DFT results

According to r2SCAN, the Hf_Y defect (site 2 of 3) in Y3ScO6 (yttrium scandium oxide) in R3 (1 in 9) (remark: doubtful) has a net spin moment of the cell of 1 μB and a largest spin moment on one atom of 0.331 μB.
At the LDA level, the neutral Cu_i defect in GaBP2 in R3m (under +1.6% of biaxial strain in the (0001) plane ({111} on the underlying cubic axes), 28-atom cell) (remark: doubtful) shows a net spin moment of the cell of 0.000 μB and a largest spin moment on one atom of 0.000 μB.
According to PBEsol, a neutral Ga-on-Co antisite in Heusler Co2MnGa in Fm-3m (32-atom cell) (remark: doubtful) has a net spin moment of the cell of 33.2 μB.
At the PBE+D3(BJ) level, the N_O defect (site 3 of 4) in monoclinic cesium hydrogen sulfate (1 in 16) shows a net spin moment of the cell of 1 μB and a largest spin moment on one atom of 0.517 μB.
At the PBEsol level, Ge substituting for B in AlBN2 in P3m1 (1 in 9) shows a net spin moment of the cell of 0.968 μB and a largest spin moment on one atom of 0.208 μB.
At the PBEsol level, the Sr_K defect in K2NiO2 (potassium nickel oxide) in I4/mmm (under -1% of biaxial strain in the (001) plane, 1 in 10) shows a net spin moment of the cell of 9 μB and a largest spin moment on one atom of 1.137 μB.
According to PBEsol, the neutral V_Ga defect (site 1 of 2) in ScGa2Al3N6 (scandium gallium aluminum nitride) in Cm (36-atom cell) has a net spin moment of the cell of 3 μB and a largest spin moment on one atom of 0.452 μB.
According to PBEsol, the As_S defect in a sheet of GaSBr (25% As) (remark: doubtful) has a net spin moment of the cell of 0.197 μB and a largest spin moment on one atom of 0.035 μB.